Calculated properties

At the r2SCAN+rVV10 level, La6Al2NO (Fm-3m) shows an electronic density of states near the Fermi level (within about 0.4 eV) of 0.523 states/eV per atom. According to DFT (PBEsol), Ir2Ni10CuAu3 (Pmmm) (remark: doubtful) has an electronic density of states near the Fermi level (within about 0.4 eV) of 1.607 states/eV per atom, a spin polarisation of the electronic states near the Fermi level of -20.54 % and a largest local magnetic moment (spin contribution) of 0.365 Bohr magnetons. At the r2SCAN+SOC level, Ta7Se12 (C2/m) shows an electronic density of states near the Fermi level (within about 0.4 eV) of 0.448 states/eV per atom. According to hybrid DFT (HSE06), Pt incorporated on the Fe sublattice in jacobsite (MnFe2O4) (on 1 of 8 sublattice sites) has an electronic density of states near the Fermi level (within about 0.4 eV) of 0.013 states/eV per atom, a total spin magnetic moment of the cell of 54 Bohr magnetons and a largest local magnetic moment (spin contribution) of 4.317 Bohr magnetons. According to DFT (r2SCAN), Ba incorporated on the Ca sublattice in Ca2Rh4InGa3 (C222) (on 1 of 6 sublattice sites) has an electronic density of states near the Fermi level (within about 0.4 eV) of 0.398 states/eV per atom. At the TASK level, Co2Pt6Ni4Al11Cd (Cm) (remark: not the ground state) shows an electronic density of states near the Fermi level (within about 0.4 eV) of 0.308 states/eV per atom, a spin polarisation of the electronic states near the Fermi level of -9.77 % and a largest local magnetic moment (spin contribution) of 1.601 Bohr magnetons. According to hybrid DFT (HSE06), Cd incorporated on the Sn sublattice (site 2 of 5) in Y2Rh3Sn5 (Cmc21) (5% Cd substitution) has an electronic density of states near the Fermi level (within about 0.4 eV) of 0.352 states/eV per atom. At the WC level, a neutral Al-on-Cu antisite in AgCuAl6 (Fm-3m) (32-atom cell) shows an electronic density of states near the Fermi level (within about 0.4 eV) of 0.401 states/eV per atom. At the r2SCAN+SOC level, Ta4W3Mo (Pmmm) shows an electronic density of states near the Fermi level (within about 0.4 eV) of 0.771 states/eV per atom. At the DFT (PBEsol) level, PdS (P-3m1) (under +2% of biaxial strain in the (0001) plane) shows an electronic density of states near the Fermi level (within about 0.4 eV) of 0.577 states/eV per atom. At the optB88-vdW level, a neutral native P interstitial in MoP (P63/mmc) (+1% biaxial strain in the (0001) plane, 36-atom supercell) shows an electronic density of states near the Fermi level (within about 0.4 eV) of 0.405 states/eV per atom. At the DFT (r2SCAN) level, a neutral vacant Pt site (site 3 of 4) in CoPt9Ni2 (P4/mmm) (48-atom simulation cell) shows an electronic density of states near the Fermi level (within about 0.4 eV) of 0.960 states/eV per atom, a spin polarisation of the electronic states near the Fermi level of -27.13 % and a largest local magnetic moment (spin contribution) of 2.288 Bohr magnetons. At the optB88-vdW level, ordered Ta0.625Nb0.375N (Amm2) shows an electronic density of states near the Fermi level (within about 0.4 eV) of 0.182 states/eV per atom. According to r2SCAN+D3(BJ)-ATM, CaIr2Al9 (P6/mmm) has an electronic density of states near the Fermi level (within about 0.4 eV) of 0.163 states/eV per atom. At the AM05 level, CoAl4 (I4/mmm) shows an electronic density of states near the Fermi level (within about 0.4 eV) of 0.436 states/eV per atom. According to HSE12s, a neutral W vacancy in WPt6Ag (P4/mmm) (32-atom cell) has an electronic density of states near the Fermi level (within about 0.4 eV) of 0.648 states/eV per atom. At the optB88-vdW level, Zn incorporated on the In sublattice in Au3InBi2 (C2/m) (on 1 of 6 sublattice sites) (remark: doubtful) shows an electronic density of states near the Fermi level (within about 0.4 eV) of 0.325 states/eV per atom. At the r2SCAN+D3(BJ)+SOC level, Ge incorporated on the Al sublattice (next to 4 P) in Ga3Al2P3Sb2 (R3m) (12.5% Ge substitution) shows an electronic density of states near the Fermi level (within about 0.4 eV) of 0.081 states/eV per atom. According to rVV10, a neutral vacant Al site in YCu3Al2 (P6/mmm) (54-atom simulation cell) has an electronic density of states near the Fermi level (within about 0.4 eV) of 0.483 states/eV per atom. At the DFT (PBEsol) level, RuPtGa2 (P4/mmm) shows an electronic density of states near the Fermi level (within about 0.4 eV) of 0.308 states/eV per atom. At the DFT (r2SCAN) level, a neutral Ag vacancy (site 1 of 2) in LaAg4Zn8 (C2/m) (26-atom cell) shows an electronic density of states near the Fermi level (within about 0.4 eV) of 0.451 states/eV per atom. At the vdW-DF2 level, Co7Al11Ge (P-1) (far pair) shows an electronic density of states near the Fermi level (within about 0.4 eV) of 0.496 states/eV per atom. At the WC level, a neutral Pd vacancy in LaPdBi2 (C2/m) (32-atom cell) shows an electronic density of states near the Fermi level (within about 0.4 eV) of 0.562 states/eV per atom. At the r2SCAN+SOC level, WMoGe2Si2 (Amm2) shows an electronic density of states near the Fermi level (within about 0.4 eV) of 0.149 states/eV per atom.